Computed values

- NiNb2S5 [Cmcm, no. 63]: PBE+D3(BJ) longest distance from Nb to its first shell of neighbours 2.746 Å
- Ta3NbO10 [Amm2, no. 38], ε_[100] = +1%, uniaxial: GGA-PBEsol longest distance from Nb to its first shell of neighbours 1.997 Å, mean transverse strain -0.093 %
- NbWMoSi6 [Imm2, no. 44], external pressure of 8 GPa: r²SCAN longest distance from Nb to its first shell of neighbours 2.634 Å, change in volume -3.499 %
- TaNbP2 [Imm2, no. 44]: LDA longest distance from Nb to its first shell of neighbours 2.512 Å
- NbMoV2O8 [Pmmm, no. 47], -0.8% equibiaxial strain in (001): GGA-PBE longest distance from Nb to its first shell of neighbours 1.988 Å, strain normal to the (001) plane 0.331 %
- Nb5MoN6 [Amm2]: GGA-PBE longest distance from Nb to its first shell of neighbours 2.237 Å
- Nb3WO8 [Immm, no. 71], ε_[010] = -1%, uniaxial: GGA-PBEsol longest distance from Nb to its first shell of neighbours 2.077 Å, mean transverse strain 0.220 %
- TaNbMoP3 [Amm2], +1% uniaxial strain along [100]: r²SCAN longest distance from Nb to its first shell of neighbours 2.539 Å, mean transverse strain -0.371 %